Computed values

According to r²SCAN, a neutral Si vacancy in Zn2SiO4-III [Pnma] (Si-rich) has a formation energy E_f of 13.59 eV.
At the r2SCAN+rVV10 level, the (010) surface of MgZn2Se2S [Cmc21] shows a surface energy σ of 0.57 J m⁻².